| crystal | case | theory | remark | log10 of the net rate per site in s⁻¹ at 150 °C, ignoring competing reactions | log10 of the net rate per site in s⁻¹ at 250 °C, ignoring competing reactions | log10 of the net rate per site in s⁻¹ at 350 °C, ignoring competing reactions | log10 of the net rate per site in s⁻¹ at 450 °C, ignoring competing reactions |
|---|---|---|---|---|---|---|---|
| dried amorphous SiO2, with strained, exposed Si and 1.4 free OH per nm² | reaction O-H* + Ge2H6 → O-GeH2(GeH3)* + H2, 1.45 nm² cell, gas at 10 Pa | transition-state theory on r2SCAN+rVV10 | this method missed its lab check on sticking probabilities; one patch of a glass that a learned potential made; the slab has a lower form; with estimated vibrations | -18.6 | -15.2 | -12.9 | -11.2 |